Calculated properties

transition-state theory on r²SCAN+rVV10 (no better than guessing on published processes) gives the initial uptake of bis(ethylcyclopentadienyl)ruthenium after the inhibitor hexamethyldisilazane (100 Pa; a layer with a one-molecule gap in each cell wherever it stays, which leaves SiOCH with none) on bare Ru(0001) versus methylated amorphous SiO2 (a model of SiOCH), with 2.8 Si-CH3 and 1.4 OH per nm² (precursor at 10 Pa) (remark: this method missed its lab check on sticking probabilities; first steps on ideal surfaces, not a film's selectivity; one patch of a glass that a learned potential made; the slab may have a lower form; this approach missed its lab check on selectivity; uptake on Ru(0001) may be too high; uptake on SiOCH may be too high) a log10 of the uptake rate on Ru(0001) over that on SiOCH (250 °C) of 18.6 and a log10 of the uptake rate on Ru(0001) over that on SiOCH (350 °C) of 15.6.